formula & symmetry & method & result \\
\hline
LaMg4Zn2 & P4_2/mnm & r2SCAN & interband ε_2 at 0.5 eV 102; interband ε_2 at 0.75 eV 65; interband ε_2 at 1 eV 48; interband ε_2 at 1.25 eV 44; interband ε_2 at 1.5 eV 39; interband ε_2 at 2 eV 18 \\
AgSb & C2/m & r2SCAN & interband ε_2 at 0.5 eV 23; interband ε_2 at 0.75 eV 13; interband ε_2 at 1 eV 8.2; interband ε_2 at 1.25 eV 6.2; interband ε_2 at 1.5 eV 7.6; interband ε_2 at 2 eV 11 \\
CaNiSn & Pnma & r2SCAN & interband ε_2 at 0.5 eV 63; interband ε_2 at 0.75 eV 40; interband ε_2 at 1 eV 27; interband ε_2 at 1.25 eV 18; interband ε_2 at 1.5 eV 13; interband ε_2 at 2 eV 9.7 \\
MgNiSn3 & Cmmm & r2SCAN & interband ε_2 at 3 eV 17; interband ε_2 at 5 eV 5.5 \\
CrIr3 & P6_3/mmc & r2SCAN & interband ε_2 at 0.5 eV 55; interband ε_2 at 0.75 eV 39; interband ε_2 at 1 eV 29; interband ε_2 at 1.25 eV 27; interband ε_2 at 1.5 eV 29; interband ε_2 at 2 eV 43 \\
Pt15AgZn4 & P4/mmm & r2SCAN & interband ε_2 at 3 eV 12; interband ε_2 at 5 eV 4.7 \\
Pd2Pt2Au3 & C2/m & r2SCAN & interband ε_2 at 3 eV 10; interband ε_2 at 5 eV 5.0 \\
ScZrRh6 & P6_3/mmc & r2SCAN & interband ε_2 at 3 eV 20; interband ε_2 at 5 eV 10 \\
Hf4InN & P2/m & r2SCAN & interband ε_2 at 0.5 eV 54; interband ε_2 at 0.75 eV 44; interband ε_2 at 1 eV 34; interband ε_2 at 1.25 eV 31; interband ε_2 at 1.5 eV 25; interband ε_2 at 2 eV 20 \\
MnNiRhAl & F-43m & r2SCAN & interband ε_2 at 0.5 eV 27; interband ε_2 at 0.75 eV 15; interband ε_2 at 1 eV 14; interband ε_2 at 1.25 eV 14; interband ε_2 at 1.5 eV 17; interband ε_2 at 2 eV 15 \\
Ca2Cu2Si3 & Cmcm & r2SCAN & interband ε_2 at 0.5 eV 18; interband ε_2 at 0.75 eV 19; interband ε_2 at 1 eV 17; interband ε_2 at 1.25 eV 12; interband ε_2 at 1.5 eV 10; interband ε_2 at 2 eV 11 \\
Mg3PtAl3Sn2 & P-62m & r2SCAN & interband ε_2 at 3 eV 24; interband ε_2 at 5 eV 6.0 \\